Simulation summary

[r²SCAN] monoclinic La₈Si₇Ge [Cm]: mean separation ⟨d⟩ between germanium and its 2 closest neighbors = 2.601 Å, mean separation ⟨d⟩ between silicon and its 2 closest neighbors = 2.527 Å
[LDA] TiNbCo6 [Fm-3m], neutral H interstitial, 32-atom cell, from the pure elements (remark: doubtful: it includes the strain energy of another functional's geometry): formation enthalpy = -0.95 eV
[HSE12] tetragonal Be₂SrN₂ (100) [I4/mcm], 11.2 Å thick film: valence band maximum below the vacuum level = 5.49 eV
[AM05] orthorhombic ScLa₃O₆ [Amm2], neutral scandium on the lanthanum site (site 2 of 2), 30-atom host supercell, chemical potentials taken from the elemental phases (remark: doubtful: it includes the strain energy of another functional's geometry): formation enthalpy = 0.78 eV
[HSE06] rhombohedral Pb₄S₃Se [R3̄m], neutral missing sulfur atom (site 2 of 2), 32 atoms/cell: computed max. energy gap near E_F = 0.256 eV, computed energy of the lowest unoccupied state relative to the highest occupied state = 0.256 eV, total magnetization of the cell = 0.000 μB, maximum spin magnetic moment on a single atom = 0.000 μB
[GGA-PBEsol] Mg5Zn3 [C2/m], Sn substituting for Zn (next to 8 Mg and 4 Zn), 1 in 12: density of states within about 0.4 eV of the Fermi energy = 0.345 states/eV per atom
[DD-r²SCANH] tetragonal Ag₂BeGeS₄ [I4̄]: computed max. energy gap near E_F = 2.993 eV, computed energy of the lowest unoccupied state relative to the highest occupied state = 2.993 eV
[GGA-PBEsol] FeNiAu2 [P4mm], Co substituting for Ni, 1 in 8: lattice parameter a = 2.783 Å, c-axis lattice parameter = 7.265 Å, ⟨d_NN⟩ (dopant site, 12-fold coordination) = 2.632 Å, ΔV_atom/V_atom = 0.127 %
[GGA-PBEsol] Na3POS3 [Cmc21], Se substituting for S (5-fold site), 8.33% Se: computed max. energy gap near E_F = 2.691 eV, computed energy of the lowest unoccupied state relative to the highest occupied state = 2.691 eV
[GGA-PBEsol] tetragonal Zn₃AuIr₂ [P4/mmm], zinc-site magnesium (next to 4 Au, 4 Ir and 6 Zn), substitution level 1/12: density of states within about 0.4 eV of the Fermi energy = 0.374 states/eV per atom
[HSE06] rhombohedral Al₃B₄N₆As [R3m], nitrogen-site phosphorus (site 1 of 6), 4.17% P substitution: density of states within about 0.4 eV of the Fermi energy = 0.033 states/eV per atom
[r²SCAN] orthorhombic ZnPtHf (100) [Cmcm], 6.5 Å thick film: mean nearest-neighbour distance = 2.647 Å, separation of the film's two opposite outermost atomic planes = 4.605 Å, shortest interatomic distance = 2.618 Å